Compound  Space group  Case  Functional  Near-Fermi-level density of states (DOS, window half-width ≈ 0.4 eV) [states/eV per atom]
HfCr3  C2/m  Sc substituting for Hf (16-fold site), 1 in 9  PBEsol  0.832
BaLa<sub>2</sub>Co  R3m, rhombohedral  -  WC  1.012
Pd<sub>5</sub>CuSe<sub>8</sub>  I-4m2, tetragonal  neutral Cu-on-Pd antisite (6-fold site), 28-atom supercell  BEEF-vdW  0.545
tetragonal yttrium dicarbide  -  substitutional P impurity at the C site, 1 out of 16  HISS  0.197